Computed values

Compound	System	Method	Remark	pre-modification mean ICOHP of the Ge-Ge back bonds that survive, at surface Ge that becomes bonded to 1 added Br [eV]	Mean ICOHP of remaining germanium–germanium back bonds after the modification at surface Ge attached to 1 added Br [eV]
(2×1) Ge(100) with H on every dimer atom, one each, after 1.6 nm⁻² of the H is displaced by Br	1.28 nm² cell	r2SCAN+rVV10	from a provisional projection	-5.08	-5.02